the transition state for diffusion of N into the Si-terminated IrSi(011) surface, axes b < a < c, the most weakly bound atom of an adsorbed layer of 5.1 N atoms/nm² (4 per cell), with the others left on the surface, between its most stable site up to 2.15 Å deep and that 2.15 to 4.3 Å deep
functional: rev-vdW-DF2
remark: the layer reconstructs the surface, and other reconstructions may be lower; a whole plane shifted sideways, so it may depend on the slab's size
height of N relative to the top atomic plane of the clean surface: -4.13 Å
d_min(N–Si): 1.85 Å
d_min(N–Ir): 1.96 Å
minimum separation between this N and the remaining N adatoms: 4.77 Å
Bader effective charge of N: -1.47 e